Calculated properties

DFT-HSE06 predicts that Ge2As2Se5 (#164) has an n-type Fermi surface complexity factor N_v*K* from HSE06 of 7.6, an effective mass m* of electrons along the axis of smallest mass from the HSE06 hybrid functional of 0.21 m₀, a HSE06 electron effective mass along the heaviest direction of 1.36 m₀, a minimum same-k energy spacing from the lowest conduction band to the next near the conduction band minimum in HSE06 of 0.22 eV, an assured Fermi surface complexity factor for electrons from HSE06 of 7.6 and an assured electron density-of-states effective mass (HSE06) of 1.15 m₀. DFT-HSE06 predicts that SiP (#194) has an n-type Fermi surface complexity factor N_v*K* from HSE06 of 9.9, an effective mass m* of electrons along the axis of smallest mass from the HSE06 hybrid functional of 0.26 m₀, a HSE06 electron effective mass along the heaviest direction of 0.94 m₀, a minimum same-k energy spacing from the lowest conduction band to the next near the conduction band minimum in HSE06 of 0.06 eV, an assured Fermi surface complexity factor for electrons from HSE06 of 4.6 and an assured electron density-of-states effective mass (HSE06) of 1.06 m₀. DFT-HSE06 predicts that ZnSb2O4 (C2/m) has an n-type Fermi surface complexity factor N_v*K* from HSE06 of 2.2, an effective mass m* of electrons along the axis of smallest mass from the HSE06 hybrid functional of 0.35 m₀, a HSE06 electron effective mass along the heaviest direction of 1.04 m₀, a minimum same-k energy spacing from the lowest conduction band to the next near the conduction band minimum in HSE06 of 0.37 eV, an assured Fermi surface complexity factor for electrons from HSE06 of 2.2 and an assured electron density-of-states effective mass (HSE06) of 0.96 m₀. DFT-HSE06 gives Be3Sn2P4Se (P1) an n-type Fermi surface complexity factor N_v*K* from HSE06 of 2.9, an effective mass m* of electrons along the axis of smallest mass from the HSE06 hybrid functional of 0.21 m₀, a HSE06 electron effective mass along the heaviest direction of 2.28 m₀, a minimum same-k energy spacing from the lowest conduction band to the next near the conduction band minimum in HSE06 of 0.14 eV, an assured Fermi surface complexity factor for electrons from HSE06 of 2.9 and an assured electron density-of-states effective mass (HSE06) of 0.87 m₀. DFT-HSE06 predicts that KLiNb2Se4 (P-3m1) has an n-type Fermi surface complexity factor N_v*K* from HSE06 of 6.5, an effective mass m* of electrons along the axis of smallest mass from the HSE06 hybrid functional of 0.51 m₀, a HSE06 electron effective mass along the heaviest direction of 1.09 m₀, a minimum same-k energy spacing from the lowest conduction band to the next near the conduction band minimum in HSE06 of 0.03 eV, an assured Fermi surface complexity factor for electrons from HSE06 of 6.5 and an assured electron density-of-states effective mass (HSE06) of 2.75 m₀. DFT-HSE06 predicts that AlGaGe2Si4Te2 (#160) has an n-type Fermi surface complexity factor N_v*K* from HSE06 of 13.1, an effective mass m* of electrons along the axis of smallest mass from the HSE06 hybrid functional of 0.29 m₀, a HSE06 electron effective mass along the heaviest direction of 8.65 m₀, a minimum same-k energy spacing from the lowest conduction band to the next near the conduction band minimum in HSE06 of 0.05 eV, an assured Fermi surface complexity factor for electrons from HSE06 of 13.1 and an assured electron density-of-states effective mass (HSE06) of 2.37 m₀. DFT-HSE06 predicts that RhNbGe (#216) has an n-type Fermi surface complexity factor N_v*K* from HSE06 of 3.7, an effective mass m* of electrons along the axis of smallest mass from the HSE06 hybrid functional of 0.25 m₀, a HSE06 electron effective mass along the heaviest direction of 0.25 m₀, a minimum same-k energy spacing from the lowest conduction band to the next near the conduction band minimum in HSE06 of 0.51 eV, an assured Fermi surface complexity factor for electrons from HSE06 of 3.7 and an assured electron density-of-states effective mass (HSE06) of 0.61 m₀. DFT-HSE06 predicts that Ga9As8N (#1) has an n-type Fermi surface complexity factor N_v*K* from HSE06 of 0.9, an effective mass m* of electrons along the axis of smallest mass from the HSE06 hybrid functional of 0.07 m₀, a HSE06 electron effective mass along the heaviest direction of 0.08 m₀, a minimum same-k energy spacing from the lowest conduction band to the next near the conduction band minimum in HSE06 of 1.1 eV, an assured Fermi surface complexity factor for electrons from HSE06 of 0.9 and an assured electron density-of-states effective mass (HSE06) of 0.07 m₀. DFT-HSE06 gives Ga3ZnON3 (#156) an n-type Fermi surface complexity factor N_v*K* from HSE06 of 1, an effective mass m* of electrons along the axis of smallest mass from the HSE06 hybrid functional of 0.20 m₀, a HSE06 electron effective mass along the heaviest direction of 0.23 m₀, a minimum same-k energy spacing from the lowest conduction band to the next near the conduction band minimum in HSE06 of 2.31 eV, an assured Fermi surface complexity factor for electrons from HSE06 of 1 and an assured electron density-of-states effective mass (HSE06) of 0.22 m₀. DFT-HSE06 predicts that GaZnCu2Si2P3S3 (#144) has an n-type Fermi surface complexity factor N_v*K* from HSE06 of 7.6, an effective mass m* of electrons along the axis of smallest mass from the HSE06 hybrid functional of 0.24 m₀, a HSE06 electron effective mass along the heaviest direction of 1.34 m₀, a minimum same-k energy spacing from the lowest conduction band to the next near the conduction band minimum in HSE06 of 0.01 eV, an assured Fermi surface complexity factor for electrons from HSE06 of 7.6 and an assured electron density-of-states effective mass (HSE06) of 1.30 m₀. DFT-HSE06 gives In4SeS3 (#31) an n-type Fermi surface complexity factor N_v*K* from HSE06 of 1.1, an effective mass m* of electrons along the axis of smallest mass from the HSE06 hybrid functional of 0.30 m₀, a HSE06 electron effective mass along the heaviest direction of 0.96 m₀, a minimum same-k energy spacing from the lowest conduction band to the next near the conduction band minimum in HSE06 of 0.61 eV, an assured Fermi surface complexity factor for electrons from HSE06 of 1.1 and an assured electron density-of-states effective mass (HSE06) of 0.50 m₀. DFT-HSE06 predicts that Cu3PSe2S2 (#31) has an n-type Fermi surface complexity factor N_v*K* from HSE06 of 3.1, an effective mass m* of electrons along the axis of smallest mass from the HSE06 hybrid functional of 0.48 m₀, a HSE06 electron effective mass along the heaviest direction of 2.18 m₀, a minimum same-k energy spacing from the lowest conduction band to the next near the conduction band minimum in HSE06 of 0.00 eV, an assured Fermi surface complexity factor for electrons from HSE06 of 1 and an assured electron density-of-states effective mass (HSE06) of 0.35 m₀. DFT-HSE06 predicts that ZnSi3P2 (#119) has an n-type Fermi surface complexity factor N_v*K* from HSE06 of 1.3, an effective mass m* of electrons along the axis of smallest mass from the HSE06 hybrid functional of 0.21 m₀, a HSE06 electron effective mass along the heaviest direction of 1.41 m₀, a minimum same-k energy spacing from the lowest conduction band to the next near the conduction band minimum in HSE06 of 0.80 eV, an assured Fermi surface complexity factor for electrons from HSE06 of 1.3 and an assured electron density-of-states effective mass (HSE06) of 0.36 m₀. DFT-HSE06 predicts that Be3SiAs2Se2 (#115) has an n-type Fermi surface complexity factor N_v*K* from HSE06 of 2.3, an effective mass m* of electrons along the axis of smallest mass from the HSE06 hybrid functional of 0.23 m₀, a HSE06 electron effective mass along the heaviest direction of 4.81 m₀, a minimum same-k energy spacing from the lowest conduction band to the next near the conduction band minimum in HSE06 of 0.44 eV, an assured Fermi surface complexity factor for electrons from HSE06 of 2.3 and an assured electron density-of-states effective mass (HSE06) of 0.59 m₀. DFT-HSE06 gives zinc-blende InP (F-43m) an n-type Fermi surface complexity factor N_v*K* from HSE06 of 0.9, an effective mass m* of electrons along the axis of smallest mass from the HSE06 hybrid functional of 0.10 m₀, a HSE06 electron effective mass along the heaviest direction of 0.10 m₀, an assured Fermi surface complexity factor for electrons from HSE06 of 0.9, an assured electron density-of-states effective mass (HSE06) of 0.09 m₀ and a HSE06 minimum same-k energy spacing from the lowest conduction band to the next near the conduction band minimum (up to 5 eV) of 3.07 eV. DFT-HSE06 gives Ga2ZnGeN4 (#82) an n-type Fermi surface complexity factor N_v*K* from HSE06 of 1, an effective mass m* of electrons along the axis of smallest mass from the HSE06 hybrid functional of 0.20 m₀, a HSE06 electron effective mass along the heaviest direction of 0.21 m₀, a minimum same-k energy spacing from the lowest conduction band to the next near the conduction band minimum in HSE06 of 1.55 eV, an assured Fermi surface complexity factor for electrons from HSE06 of 1 and an assured electron density-of-states effective mass (HSE06) of 0.20 m₀. DFT-HSE06 predicts that In11YN12 (#36) has an n-type Fermi surface complexity factor N_v*K* from HSE06 of 0.9, an effective mass m* of electrons along the axis of smallest mass from the HSE06 hybrid functional of 0.12 m₀, a HSE06 electron effective mass along the heaviest direction of 0.13 m₀, a minimum same-k energy spacing from the lowest conduction band to the next near the conduction band minimum in HSE06 of 2.62 eV, an assured Fermi surface complexity factor for electrons from HSE06 of 0.9 and an assured electron density-of-states effective mass (HSE06) of 0.12 m₀. DFT-HSE06 gives AlZnAsSe (#160) an n-type Fermi surface complexity factor N_v*K* from HSE06 of 1, an effective mass m* of electrons along the axis of smallest mass from the HSE06 hybrid functional of 0.14 m₀, a HSE06 electron effective mass along the heaviest direction of 0.16 m₀, a minimum same-k energy spacing from the lowest conduction band to the next near the conduction band minimum in HSE06 of 0.81 eV, an assured Fermi surface complexity factor for electrons from HSE06 of 1 and an assured electron density-of-states effective mass (HSE06) of 0.15 m₀. DFT-HSE06 gives GaGeSe (#156) an n-type Fermi surface complexity factor N_v*K* from HSE06 of 0.9, an effective mass m* of electrons along the axis of smallest mass from the HSE06 hybrid functional of 0.12 m₀, a HSE06 electron effective mass along the heaviest direction of 0.13 m₀, a minimum same-k energy spacing from the lowest conduction band to the next near the conduction band minimum in HSE06 of 1.05 eV, an assured Fermi surface complexity factor for electrons from HSE06 of 0.9 and an assured electron density-of-states effective mass (HSE06) of 0.12 m₀. DFT-HSE06 predicts that Ca4LiNaSb2O2 (#115) has an n-type Fermi surface complexity factor N_v*K* from HSE06 of 2.2, an effective mass m* of electrons along the axis of smallest mass from the HSE06 hybrid functional of 0.24 m₀, a HSE06 electron effective mass along the heaviest direction of 5.18 m₀, a minimum same-k energy spacing from the lowest conduction band to the next near the conduction band minimum in HSE06 of 0.24 eV, an assured Fermi surface complexity factor for electrons from HSE06 of 2.2 and an assured electron density-of-states effective mass (HSE06) of 0.59 m₀. DFT-HSE06 gives Al4Sc2C3O3 (#187) an n-type Fermi surface complexity factor N_v*K* from HSE06 of 4.6, an effective mass m* of electrons along the axis of smallest mass from the HSE06 hybrid functional of 0.44 m₀, a HSE06 electron effective mass along the heaviest direction of 1.17 m₀, a minimum same-k energy spacing from the lowest conduction band to the next near the conduction band minimum in HSE06 of 0.12 eV, an assured Fermi surface complexity factor for electrons from HSE06 of 4.6 and an assured electron density-of-states effective mass (HSE06) of 1.54 m₀. DFT-HSE06 predicts that PbFCl-type ZrOS has an n-type Fermi surface complexity factor N_v*K* from HSE06 of 1.1, an effective mass m* of electrons along the axis of smallest mass from the HSE06 hybrid functional of 0.32 m₀, a HSE06 electron effective mass along the heaviest direction of 0.76 m₀, a minimum same-k energy spacing from the lowest conduction band to the next near the conduction band minimum in HSE06 of 0.94 eV, an assured Fermi surface complexity factor for electrons from HSE06 of 1.1 and an assured electron density-of-states effective mass (HSE06) of 0.43 m₀. DFT-HSE06 predicts that Al3Sc3C2O5 (#194) has an n-type Fermi surface complexity factor N_v*K* from HSE06 of 8.5, an effective mass m* of electrons along the axis of smallest mass from the HSE06 hybrid functional of 0.34 m₀, a HSE06 electron effective mass along the heaviest direction of 10.53 m₀, a minimum same-k energy spacing from the lowest conduction band to the next near the conduction band minimum in HSE06 of 0.00 eV, an assured Fermi surface complexity factor for electrons from HSE06 of 8.5 and an assured electron density-of-states effective mass (HSE06) of 2.08 m₀. DFT-HSE06 gives ScSb3Te6 (#166) an n-type Fermi surface complexity factor N_v*K* from HSE06 of 3.1, an effective mass m* of electrons along the axis of smallest mass from the HSE06 hybrid functional of 0.28 m₀, a HSE06 electron effective mass along the heaviest direction of 9.02 m₀, a minimum same-k energy spacing from the lowest conduction band to the next near the conduction band minimum in HSE06 of 0.01 eV, an assured Fermi surface complexity factor for electrons from HSE06 of 3.1 and an assured electron density-of-states effective mass (HSE06) of 0.86 m₀.